Calculations on SrCu2In2 (space group I4/mmm) with PBEsol yield a volume of 21.4 Å³ per atom.